Calculated properties

SrIrO<sub>3</sub> (strontium iridium oxide) in R-3c by r2SCAN -> decomposition energy (negative if stable) 58 meV/atom, DOS at the Fermi level 0.37 per eV per atom
CuBe<sub>3</sub>S<sub>4</sub> (copper beryllium sulfide) in Pmm2 by r²SCAN+rVV10 -> decomposition energy (negative if stable) 54 meV/atom, DOS at the Fermi level 0.30 per eV per atom
Mg<sub>2</sub>MnO<sub>3</sub> (magnesium manganese oxide) in P2/c by r²SCAN+U -> decomposition energy (negative if stable) 15 meV/atom
BaMn<sub>3</sub>NiP<sub>3</sub> (barium manganese nickel phosphide) in P4/nmm by r2SCAN -> decomposition energy (negative if stable) 69 meV/atom, DOS at the Fermi level 0.26 per eV per atom